iron gallium vanadium oxide (Fe2GaVO6) (space group R3) was studied in HSE06, where its calculated least direct gap equals 2.09 eV and its density equals 5.45 g/cm³.

intermetallic Cs3NaAu2Bi2 (space group C2/m) was studied in HSEsol, where its calculated least direct gap equals 1.37 eV, its calculated band gap with spin-orbit coupling equals 1.25 eV, its density equals 6.52 g/cm³ and its energy above competing phases equals 6 meV/atom.